Calculated properties

orthorhombic WTa3 in #71 / r2SCAN / lattice constant a: 3.256 Å / lattice constant b: 4.626 Å / lattice constant c: 9.262 Å / density: 17.30 g/cm³ / mean distance to the nearest neighbour: 2.778 Å
tetragonal Sn2AuPt9 in #123, (001) in-plane biaxial strain of +2% / HSE06 / computed band gap: 0.00 eV
tetragonal Al3Cu8CoTi4 in #123 / PBEsol / density of states within about 0.4 eV of the Fermi level: 0.772 states/eV per atom / spin polarisation near the Fermi level: -9.91 % / shear modulus (Hill average): 57.07 GPa / Young's modulus (Hill average): 151.2 GPa / elastic constant C11: 175.0 GPa / elastic constant C12: 118.0 GPa
TiSnPtS6 in P-31c / rev-vdW-DF2 / computed band gap: 0.39 eV